First-principles data

Within r²SCAN+rVV10, Cs$_{4}$InCl$_{5}$ (cesium indium chloride) (space group I4, No. 79) is found to have a formation energy of -2.03 eV atom⁻¹.

Mg$_{5}$Rh$_{6}$Ga intermetallic (space group Immm, No. 71) was studied in r²SCAN, where its formation energy equals -0.56 eV atom⁻¹.